Task: estimate the rev-vdW-DF2 result for the elementary step HCOOH* → CHOH* + O* on Rh(211) precovered with 1.7 cyclopentadienyl groups per nm² (1.78 nm² surface supercell) (remark: this method missed its lab check on clean surfaces' barriers; the barrier may be too high, as the path starts above the reactants' lowest state; the search may have missed a lower arrangement of the layer).
Answer: activation barrier from the adsorbed reactant 1.12 eV and reverse activation barrier from the separately adsorbed products 1.39 eV

Q: What does r2SCAN+rVV10//rev-vdW-DF2 give for the elementary step HCOOH* → HCO* + OH* over Ru(0001) at a (Cp) precoverage of 1.3 per nm² (1.59 nm² surface supercell) (remark: the same calculation in rev-vdW-DF2 missed its lab check on clean surfaces' barriers)?
A: The activation barrier from the adsorbed reactant is 0.18 eV.

Task: estimate the RPBE//rev-vdW-DF2 result for the reaction Ir(CH2CHCHCH2)(Cp)* → Ir(Cp)* + CH2CHCHCH2* on Ir(211) precovered with 7.7 NH per nm² (1.82 nm² cell) (remark: the barrier may be too high, as the path starts above the reactants' lowest state; the reactant is unbound in this method, so this means little).
Answer: activation barrier from the adsorbed reactant 0.32 eV

Q: What does r2SCAN+rVV10//rev-vdW-DF2 give for the reaction MoO2(acac)2* → MoO2(CH3C(O)CHC(CH2)O)(acac)* + H* on Mo(321) precovered with 7.8 O per nm² (1.67 nm² cell, acac: acetylacetonate) (remark: the same calculation in rev-vdW-DF2 missed its lab check on clean surfaces' barriers)?
A: The activation barrier from the adsorbed reactant is 0.49 eV and the energy of the transition state relative to the gas-phase reactant is -3.85 eV.